Q: What does ωB97M-V/SMD//B3LYP-D4 give for the second transition state in the aqueous oxidation of the Si-Ge bond of Si(GeH3)2(OH)-GeH3 (a cluster model of SiGe) by H2O2 with NH3 (3 further explicit waters, etchant at 1 mol/L, its parts already together, multistep oxidation; at this point: Ge-O forms, Si-Ge breaks, O-O breaks and H transfer)?
A: The Si-Ge Wiberg bond order (bond to the leaving group) is 0.61, the IAO atomic charge at the Si centre is 0.90 e and the net atomic charge of the leaving Ge from IAO population analysis is 0.09 e.

Task: estimate the ωB97M-V/SMD//B3LYP-D4 result for the transition state of the first step in aqueous-phase Si-Ge cleavage of the SiGe model compound Si(GeH3)(SiH3)(OH)-GeH3 by F⁻ (3 further explicit waters, etchant at 1 mol/L, associative path; at this point: Si-F forms) (remark: the vibrations don't confirm a saddle).
Answer: Si-Ge Wiberg bond order (bond to the leaving group) 0.91, IAO atomic charge at the Si centre 0.78 e, net atomic charge of the leaving Ge from IAO population analysis 0.16 e and WBI of the forming Si–F bond 0.24

Task: estimate the ωB97M-V/SMD//B3LYP-D4 result for the second TS in the oxidation of the Si-Ge linkage of the Si(OH)3-Ge(SiH3)3 SiGe cluster by anionic HO2⁻ in aqueous solution (3 further explicit waters, etchant at 1 mol/L, multistep oxidation; at this point: Si-Ge breaks).
Answer: Si-Ge Wiberg bond order (bond to the leaving group) 0.28, IAO atomic charge at the Si centre 1.82 e and net atomic charge of the leaving Ge from IAO population analysis -0.53 e

Q: What does ωB97M-V/SMD//B3LYP-D4 give for the first transition state in the aqueous cleavage of the Si-Ge bond of SiH2(GeH3)-GeH3 (a cluster model of SiGe) by F⁻ (6 further explicit waters, etchant at 1 mol/L, associative path; at this point: Si-F forms)?
A: The Si-Ge Wiberg bond order (bond to the leaving group) is 0.98, the IAO atomic charge at the Si centre is 0.46 e, the net atomic charge of the leaving Ge from IAO population analysis is 0.20 e and the WBI of the forming Si–F bond is 0.18.

Q: What does ωB97M-V/SMD//B3LYP-D4 give for the first transition state in the aqueous cleavage of the Si-Ge bond of SiH-Ge at a corner of a ten-atom cage cut from silicon and capped with H, as on a (111) face, with Si elsewhere (a cluster model of SiGe) by F⁻ (3 further explicit waters, etchant at 1 mol/L, associative path; at this point: Si-F forms)?
A: The Si-Ge Wiberg bond order (bond to the leaving group) is 0.85, the IAO atomic charge at the Si centre is 0.27 e, the net atomic charge of the leaving Ge from IAO population analysis is -0.03 e and the WBI of the forming Si–F bond is 0.14.

Task: estimate the ωB97M-V/SMD//B3LYP-D4 result for the first transition state for H3PO4-assisted hydrolysis of the Si–Ge bond in SiH(OH)2-GeH3 (SiGe cluster model) in aqueous solution (3 further explicit waters, etchant at 1 mol/L, associative path; at this point: Si-O forms and H transfer).
Answer: Si-Ge Wiberg bond order (bond to the leaving group) 0.88, IAO atomic charge at the Si centre 1.27 e, net atomic charge of the leaving Ge from IAO population analysis 0.12 e and WBI of the forming Si–O bond 0.41